Computed values

| crystal | space group | functional | result |
|---|---|---|---|
| ordered Sr0.5Ca0.5UO4 | R-3m | r²SCAN | hole mass (in the ab plane) 1.6 m_e; hole mass (along c) 5.0 m_e |
| Li4FeNbO6 | C2 | r2SCAN+U shifted to the HSE06 gap | refractive index at long wavelengths 2.03; electronic permittivity 4.13; refractive index at 589 nm 2.09; birefringence at long wavelengths 0.105; birefringence at 589 nm 0.121; Abbe number 24 |